| formula | case | functional | shortest bond length between an C atom of the adsorbate and an Cu atom of the surface [Å] | largest C-C bond length change upon adsorption [Å] |
|---|---|---|---|---|
| 1,3-cyclohexadiene adsorbed on bare Cu(111) | adsorbed as the whole molecule, 1.14 per square nanometre | r²SCAN+rVV10 | 2.13 | 0.065 |